Simulation summary

formula	space group	case	functional	remark	result
rutile GeO2	P42/mnm, tetragonal	S_O center, charge-neutral	HSE06 hybrid DFT	-	nearest-neighbor S–Ge distance (2 Ge atoms) 2.12 Å; S–Ge stretching force constant for the 2 nearest Ge neighbors 17.4 eV/Å²; S–Ge distance (3rd nearest Ge atom) 2.12 Å; S–Ge stretching force constant for the 3rd nearest Ge atom 16.4 eV/Å²
diamond-cubic Ge	Fd-3m, cubic	S_Ge center, q = +1, 1 unpaired spin	DFT (PBEsol)	from a small supercell, whose images affect the defect strongly	nearest-neighbor S–Ge distance (3 Ge atoms) 2.52 Å; S–Ge distance (4th nearest Ge atom) 2.55 Å